Calculations on La2ZnIrO6 (P21/c) with r2SCAN meta-GGA yield an absorption length at 30.4 nm (TDDFT) of 14.8 nm, an absorption length at 58.4 nm (TDDFT) of 7.3 nm, a TDDFT reflectance at 30.4 nm of 2.22 % and a TDDFT reflectance at 58.4 nm of 8.5 %.
Calculations on tetragonal Nb₄CoP (P4/mcc) with r2SCAN with the coupling to phonons yield a γ (r2SCAN, with SOC correction if any) of 16.21 mJ/(mol K²).
Calculations on SrDy2O4 (Pnma) with the Bethe-Salpeter equation (on r2SCAN's bands) yield a S1 exciton binding energy (BSE) of 0.508 eV, an E(first non-dark singlet) − E(S1) of 289 meV and a singlet–triplet exchange splitting of the lowest exciton of 32.4 meV.
With strained cells' stresses (r2SCAN), we obtain for orthorhombic BaTeS₃ (Pnma) a longitudinal modulus used as AMSET input of 47 GPa.
With linear response in r2SCAN, we obtain for trigonal CuNb₂CS₂ (P3m1) an electron-phonon coupling strength from r²SCAN with any correction for spin-orbit interaction of 0.63.
Calculations on Hf₂AlC MAX phase with r2SCAN meta-GGA yield an elastic shear modulus of 114 GPa and a tensile modulus of 272 GPa.
Calculations on tetragonal ordered ZnSe₀.₅S₀.₅ (P4̄m2) with AMSET (r2SCAN's bands fitted to HSE06's, with spin-orbit coupling) yield an AMSET-calculated hole mobility μh at 300 K of 37.9 cm2/V·s, an AMSET-calculated p-type power factor maximized over carrier concentration at 300 K of 16.9 μW/(cm K²), a Seebeck coefficient calculated with AMSET at 300 K and a hole concentration of 10¹⁹ cm⁻³ of 284 μV/K, a peak p-type ZT at 300 K with an assumed lattice thermal conductivity of 0.31, a hole drift mobility along the second-best axis at T = 300 K from AMSET of 43 cm2/V·s and a polar optical phonon scattering rate of holes in the pure crystal at 300 K of 63.5 per ps.
Calculations on pyrochlore Gd₂Sn₂O₇ with r2SCAN meta-GGA yield an elastic shear modulus of 99 GPa and a tensile modulus of 251 GPa.
With r2SCAN meta-GGA, we obtain for orthorhombic LuMn₂O₅(1 0 0) surface (Pbam) a surface energy of 1.20 J m-2.
With r2SCAN+rVV10, we obtain for monoclinic Y₆Ir₅(2 0 3̄) surface (C2/m) an E_vac − EF of 3.13 eV.
With DFT (PBEsol), we obtain for rhombohedral Y₈TiN₆ (R3̄) a crystallographic density Dx of 5.47 g/cc, an energy relative to the most stable decomposition products of 96 meV per atom and a D(EF) of 0.39 per eV per atom.
Calculations on orthorhombic LiNi₂O₄ (Imma) with r2SCANh yield a computed energy gap of 1.25 eV.